Calculated properties

compound; system; method; remark; result
bare W(110); "reaction [C4H9S]* + MoO2Br2 → Br* + [C4H9S]MoO2Br* at a full inhibitor layer of butanethiol (bound by BuSH → C4H9S* + ½ H2; 6.1 per nm²), less one molecule per cell,, 1.48 nm² cell"; rev-vdW-DF2//r2SCAN+rVV10; "not checked against measurements; the reference layer relaxed to a lower form"; "ΔE, separated reactants → adsorbed products -3.31 eV; E(separated products) − E(separated reactants) 0.61 eV"
amorphous SiO2 surface with an OH density of 4.1 nm⁻²; "tricarbonyl(trimethylenemethane)ruthenium adsorbed on a full inhibitor layer of octylphosphonic acid (bound by OctPO3H2 + OH* → PC8H18O3* + H2O; 4.1 per nm²), 1.45 nm² periodic slab model"; transition-state theory on optB88-vdW//r2SCAN+rVV10; "not checked against measurements; one patch of a glass that a learned potential made; the slab has a lower form; with estimated vibrations"; "Arrhenius activation energy of molecular desorption at 250 °C 0.67 eV; base-10 logarithm of the rate constant for desorption of the intact molecule in s⁻¹ at 150 °C 9.6; base-10 logarithm of the rate constant for desorption of the intact molecule in s⁻¹ at 250 °C 11.1; base-10 logarithm of the rate constant for desorption of the intact molecule in s⁻¹ at 350 °C 12.2"
clean (100) surface of TiN; "reaction [C5H7N2]* + Ru(tmm)(CO)3 → [C5H7N2]Ru(tmm)(CO)2* + CO (Ru(tmm)(CO)3 = tricarbonyl(trimethylenemethane)ruthenium) at a full inhibitor layer of 1,3-dimethylimidazol-2-ylidene (bound by IMe → C5H7N2* + ½ H2; 3.4 per nm²), less one molecule per cell,, 1.78 nm² periodic slab model"; r2SCAN+rVV10; "not checked against measurements; from a constrained structure, not a true saddle"; "ΔETS (vs. separated reactants) 3.01 eV; surface reaction barrier starting from the adsorbed state 3.84 eV"
bare Cu(111); "TiBr4 adsorbed on a full inhibitor layer of butanethiol (bound by BuSH → C4H9S* + ½ H2; 6.1 per nm²), 1.48 nm² cell, gas at 10 Pa"; transition-state theory on optB88-vdW//r2SCAN+rVV10; "not checked against measurements; with estimated vibrations"; log10 θeq of the intact molecule at 400 °C, neglecting reactions -8.8